Computed values

non-crystalline InGaZnO4, O atom (bonded to 2 In and 2 Ga; 2.80 Å from the defect) at an O vacancy holding one H (charge -1; as H on metal; the missing O was bonded to 2 Ga and 1 Zn; nearest metals In at 2.0 Å, In at 2.1 Å, In at 2.4 Å, Ga at 2.8 Å and Ga at 3.5 Å) | HSE06 on r²SCAN geometries (remark: such values missed their lab check; a learned potential made the glass; it may ionize in a larger cell; metals trap two of the electrons, and in HSE06 such forms are almost never as stable as charge +1) | quadrupole coupling C_Q of ¹⁷O: -2.06 MHz